Calculated properties

CHGNet 0.3.0 (machine-learned potential) run on orthorhombic CdSeO4 (Cmcm) (remark: without LO-TO splitting) finished: highest zone-center phonon = 794 cm⁻¹
SCAN run on zinc-blende Si0.5Ge0.5, biaxially strained by +3.6% in the (110) plane, cell otherwise fixed finished: energy relative to the unstrained cell = 34.27 meV/atom, mean in-plane stress, positive in tension = 6.659 GPa